First-principles data

We ran rev-vdW-DF2//r2SCAN+rVV10 on the reaction MoO2Br2 → MoO2Br2* (between the inhibitors) at a full inhibitor layer of butanethiol (bound by BuSH → C4H9S* + ½ H2; 6.1 per nm²), less one molecule per cell, on bare W(110) surface (supercell area of 1.48 nm²) (remark: not checked against measurements; other bonds change too; the inhibitors move aside, over an unknown barrier; the reference layer relaxed to a lower form) and found that its reaction energy from the separated reactants to the adsorbed products is -3.41 eV.
We ran r2SCAN+rVV10 on the reaction O-H* + Ru(C6H6)(chd) → O-Ru(chd)(C6H6·H)* (Ru(C6H6)(chd) = (benzene)(1,3-cyclohexadiene)ruthenium) on β-phase Si3N4(0001) covered by 6.0 OH and 6.0 NH per nm² (supercell area of 1.50 nm²) (remark: the slab has a lower form) and found that its dTS(H–C) of the bond formed in the reaction is 1.14 Å, its dTS(Ru–O) of the bond formed in the reaction is 3.47 Å, its dTS(O–H) of the bond cleaved in the reaction is 1.86 Å and its lower limit of the transition-state imaginary frequency is 110 1/cm.
When bis(cyclopentadienyl)dimethylhafnium adsorbed on a full inhibitor layer of (dimethylamino)trimethylsilane (bound by SiMe3(NMe2) → SiC5H14N* + ½ H2; 1.9 per nm²) on bare Ru(0001) surface (1.57 nm² periodic slab, gas held at 10 Pa) is calculated with transition-state theory on rev-vdW-DF2//r2SCAN+rVV10 (remark: not checked against measurements; with estimated vibrations), the log10 of the fractional coverage of physisorbed or chemisorbed intact molecules in equilibrium with the gas at 250 °C, not counting reactions is -9.6.
We ran transition-state theory on rev-vdW-DF2//r2SCAN+rVV10 on the reaction Ru(PhEt)(Et-chd) → Ru(PhEt)* + Et-chd (Ru(PhEt)(Et-chd) = (1-ethyl-1,4-cyclohexadiene)(ethylbenzene)ruthenium) on amorphous SiO2 with a surface F density of 4.1 nm⁻² (1.45 nm² periodic slab, gas held at 10 Pa) (remark: this method missed its lab check on sticking probabilities; a higher saddle may lie on the way; a lower path may exist; a structure isn't fully relaxed; an unconfirmed saddle; an upper limit; crowded by its periodic images; one patch of a glass that a learned potential made; the slab has a lower form) and found that its Arrhenius activation energy referenced to the adsorbed state at 250 °C is 2.01 eV and its log10 of the forward rate constant from the adsorbed state (s⁻¹) at 250 °C is -5.5.
When the reaction Mo(CO)6 → MoC5O5* + CO* on bare NiSi(010) surface, indexed in Pnma with b as the shortest axis (supercell area of 1.13 nm²) is calculated with rev-vdW-DF2//r2SCAN+rVV10 (remark: not checked against measurements; the slab has a lower form), the reaction energy from the separated reactants to the adsorbed products is -1.79 eV.
We ran rev-vdW-DF2//r2SCAN+rVV10 on the reaction Ru(EtCp)2 → C14H17Ru* + H* (by C-H scission; Ru(EtCp)2 = bis(ethylcyclopentadienyl)ruthenium) at a full inhibitor layer of butanethiol (bound by BuSH + OH* → C4H9S* + H2O; 4.1 per nm²) on OH-terminated a-MoO3 (4.1 OH/nm²) as a model for molybdenum native oxide (supercell area of 1.46 nm²) (remark: not checked against measurements; a higher saddle may lie on the way; a surface atom is drawn up, over an unknown barrier; from a constrained structure, not a true saddle; its electronic state is in doubt; one patch of a glass that a learned potential made) and found that its energy of the transition state with respect to the separated reactants is 1.68 eV, its activation barrier from the adsorbed state is 2.51 eV and its ΔE‡ shift of the TS level by the inhibitor (inhibited − uninhibited, best site on each) is 1.42 eV.
When the reaction C4H7O* + H2 → C4H8O + H* at a full inhibitor layer of butanoic acid (bound by nPrCOOH → C4H7O* + O* + ½ H2; 3.9 per nm²) on bare Mo(110) (1.54 nm² cell, gas at 10 Pa) is calculated with transition-state theory on rev-vdW-DF2//r2SCAN+rVV10 (remark: r2SCAN+rVV10 missed its lab check on layers' densities and losses; the top comes before the co-reactant splits; with estimated vibrations), the log10 of the forward rate constant from the adsorbed state (s⁻¹) at 250 °C is 12.8.
We ran transition-state theory on rev-vdW-DF2//r2SCAN+rVV10 on (ethylcyclopentadienyl)(pyrrolyl)ruthenium adsorbed on a full inhibitor layer of aniline (bound by aniline → C6H6N* + ½ H2; 5.4 per nm²), less one molecule per cell, on bare Cu(111) surface (1.48 nm² periodic slab, gas held at 10 Pa) (remark: not checked against measurements; with estimated vibrations) and found that its log10 of the fractional coverage of physisorbed or chemisorbed intact molecules in equilibrium with the gas at 250 °C, not counting reactions is -9.8.
We ran r2SCAN+rVV10 on bis(ethylcyclopentadienyl)ruthenium adsorbed on hydroxylated wurtzite ZnO(0001) (5.6 bridging OH/nm²) (supercell area of 1.08 nm²) (remark: the polar slab has an unscreened field) and found that its change in surface dipole moment per simulation cell upon adsorption (positive when its positive end faces outward) is 0.00 e Å, its vibrational zero-point term in the adsorption energy is 0.01 eV and its adsorption entropy ΔS_ads at 250 °C and 1 bar, harmonic approximation is -187 J/(mol K).
We ran transition-state theory on rev-vdW-DF2//r2SCAN+rVV10 on Mo(CO)6 adsorbed on a full inhibitor layer of 1-hexyne (bound by BuCCH → C6H9* + ½ H2; 5.6 per nm²) on pristine TiN(100) (1.78 nm² periodic slab, gas held at 10 Pa) (remark: not checked against measurements; its electronic state is in doubt; with estimated vibrations) and found that its log10 of the fractional coverage of physisorbed or chemisorbed intact molecules in equilibrium with the gas at 250 °C, not counting reactions is -10.7.
When the reaction Mo(PhEt)(PhEt·H)* + H2 → MoH(PhEt)* + PhEt·H2 on a-Al2O3 at 7.2 OH nm⁻² with surface-bound O-Mo(PhEt)(PhEt·H)* from the bis(ethylbenzene)molybdenum + O-H* step that moves H onto a PhEt ring (2.22 nm² periodic slab, gas held at 10 Pa) is calculated with transition-state theory on optB88-vdW//r2SCAN+rVV10 (remark: not checked against measurements; a lower path may exist; a spin crossing wasn't calculated; a structure isn't fully relaxed; an unconfirmed saddle; its electronic state is in doubt; one patch of a glass that a learned potential made; the saddle may be that of another motion; the slab has a lower form; with estimated vibrations), the Arrhenius activation energy referenced to the adsorbed state at 250 °C is 1.37 eV, the log10 of the forward rate constant from the adsorbed state (s⁻¹) at 250 °C is -1.3, the log10(k_−1/s⁻¹) for the reverse step at 250 °C is 9.7 and the log10 of the reactive uptake coefficient at 250 °C is -16.3.
When the reaction MoCl5 → MoCl4* + Cl* at a full inhibitor layer of acetylacetone (enol) (bound by Hacac + OH* → C5H7O2* + H2O; 3.3 per nm²) on amorphous HfO2 with 6.7 OH per nm² (1.19 nm² cell, gas at 10 Pa) is calculated with transition-state theory on rev-vdW-DF2//r2SCAN+rVV10 (remark: not checked against measurements; an electron may have moved between the precursor and the surface; from a constrained structure, not a true saddle; in the adsorbed product the ligand only bridges to the surface; one patch of a glass that a learned potential made; the adsorbed precursor is ionized, so this holds only at about one per cell; the product can fall back, so it assumes a further step that takes 1 s; the top may be a constrained point on the way into the layer; the top of the way in, as none of the reaction's own was located; with estimated vibrations), the log10 of the net rate per site in s⁻¹ at 250 °C, for this reaction in the absence of competing ones is -21.4, the log10 of the net rate per site in s⁻¹ at 400 °C, for this reaction in the absence of competing ones is -19.7 and the log10 of the net rate per site in s⁻¹ at 550 °C, for this reaction in the absence of competing ones is -18.6.
We ran r2SCAN+rVV10 on the reaction O-H* + RuO4 → O-RuO3(OH)* on hydroxylated rutile SnO2(110), with 4.7 terminal OH and 4.7 bridging OH per nm² (1.29 nm² cell) (remark: sensitive to the slab's thickness) and found that its dTS(H–O) of the bond formed in the reaction is 1.02 Å, its dTS(Ru–O) of the bond formed in the reaction is 2.19 Å, its dTS(O–H) of the bond cleaved in the reaction is 1.58 Å, its lower limit of the transition-state imaginary frequency is 46 1/cm and its zero-point energy correction to the transition-state energy relative to the separated reactants is 0.01 eV.
When the reaction Ru(chd)(CO)2* + H2 → Ru(chd)(CO)2(H2) (which leaves the surface) on non-crystalline Ta2O5 (OH coverage 4.7 nm⁻²) carrying the Ru(chd)(CO)2* fragment of Ru(chd)(CO)3 → Ru(chd)(CO)2* + CO (supercell area of 1.27 nm²) is calculated with r2SCAN+rVV10 (remark: not checked against measurements; one patch of a glass that a learned potential made; the precursor's own reaction is doubtful; the slab has a lower form), the reaction energy from the separated reactants to the adsorbed products is -0.18 eV, the reaction energy from the separated reactants to the separated products is 0.80 eV and the energy required to desorb the gaseous product is 0.98 eV.
We ran transition-state theory on rev-vdW-DF2//r2SCAN+rVV10 on the reaction Si-H* + Hf(MeCp)2Me(OMe) → Si-Me* + HfH(MeCp)2(OMe) (Hf(MeCp)2Me(OMe) = methoxo(methyl)bis(methylcyclopentadienyl)hafnium) on (110)-oriented silicon terminated with one hydrogen per topmost surface atom (1.25 nm² periodic slab, gas held at 10 Pa) (remark: this method missed its lab check on sticking probabilities; with estimated vibrations) and found that its log10 of the net rate per site in s⁻¹ at 150 °C, for this reaction in the absence of competing ones is -20.4, its log10 of the net rate per site in s⁻¹ at 250 °C, for this reaction in the absence of competing ones is -17.0, its log10 of the net rate per site in s⁻¹ at 350 °C, for this reaction in the absence of competing ones is -14.7 and its log10 of the net rate per site in s⁻¹ at 450 °C, for this reaction in the absence of competing ones is -12.9.
We ran r2SCAN+rVV10 on the reaction O-H* + Ru(EtCp)2 → O-Ru(EtCp)* + EtCpH (Ru(EtCp)2 = bis(ethylcyclopentadienyl)ruthenium) on Si0.5Ge0.5(100), with OH on each dimer's Si and H on its Ge, on alternate sides of the row (1.22 nm² cell) (remark: not checked against measurements; one random arrangement of the alloy) and found that its reaction energy from the separated reactants to the adsorbed products is 0.30 eV, its reaction energy from the separated reactants to the separated products is 2.05 eV, its ΔE_rxn (separated reactants → separated products, surface annealed) is 1.43 eV and its energy required to desorb the gaseous product is 1.76 eV.